Computed values

Ca$_2$MgAu$_4$Ga$_3$ (space group P$\bar{4}$m2); DFT (r2SCAN); volume per atom 20.7 Å³ per atom
C$_{11}$H$_{18}$O$_3$ (space group P2$_1$); r2SCAN+rVV10; average QTAIM atomic volume of C 8.6 Å³; average QTAIM atomic volume of H 6.4 Å³; average QTAIM atomic volume of O 15.7 Å³